At the r2SCAN ΔSCF on r2SCAN+rVV10 geometries level, a Cl atom (bonded to Ti, and to Hf of the surface) of intact adsorbed TiCl4 on am-HfO2 with a surface F concentration of 6.7 at./nm² (coverage 0.84 × 10¹⁴ cm⁻²) (remark: its lab check passed, but had no case like this; one small patch, and a learned potential made the glass; the surface is metastable, as it has a lower form; a bond of the surface opens) shows a Cl 2p3/2 core ionization energy (relative to the vacuum level of the surface with no adsorbate, calibrated using one experimental peak) of 204.31 eV. According to PBEsol ΔSCF on r2SCAN+rVV10 geometries, a Cl atom (bonded to Ge of the surface) of reacted Si2Cl6 (split into Cl5Si2 (on Ge) and Cl (on Ge)) on bare Ge(100), with buckled dimers (p(2×2)) (coverage 0.78 per nm²) (remark: its lab check passed, but had no case like this; other products may be lower) has a Cl 2p3/2 core ionization energy (relative to the vacuum level of the surface with no adsorbate, calibrated using one experimental peak) of 203.07 eV. At the PBEsol ΔSCF on r2SCAN+rVV10 geometries level, a Cl atom (bonded to B; accepting 2 H bonds from N; one of 3 alike) of intact adsorbed BCl3 on NH2/NH-terminated β-Si3N4(10-10) with 4.5 NH2 nm⁻² and 4.5 NH nm⁻² (coverage 0.76 × 10¹⁴ cm⁻²) (remark: its lab check passed, but had no case like this) shows a Cl 2p3/2 core ionization energy (relative to the vacuum level of the surface with no adsorbate, calibrated using one experimental peak) of 203.65 eV. According to HSE06 ΔSCF on r2SCAN+rVV10 geometries, a Cl atom (bonded to Ta, and to Al of the surface; one of 4 alike) of intact adsorbed TaCl5 on bare, unpassivated (10-10) AlN (coverage 1.08 × 10¹⁴ cm⁻²) (remark: its lab check passed, but had no case like this; partly dissociated, with a bond stretched by over 18%; at best metastable, as a reacted form is lower) has a Cl 2p3/2 core ionization energy (relative to the vacuum level of the surface with no adsorbate, calibrated using one experimental peak) of 204.18 eV.